Calculated properties

At the r2SCAN meta-GGA level, the (111) face of cubic Pd3LiH4 (No. 221) shows a specific surface energy of 0.70 J m-2.

At the r2SCAN meta-GGA level, the (110) surface of purple plague (AuAl2) (Fm-3m) shows a work function of 4.63 eV.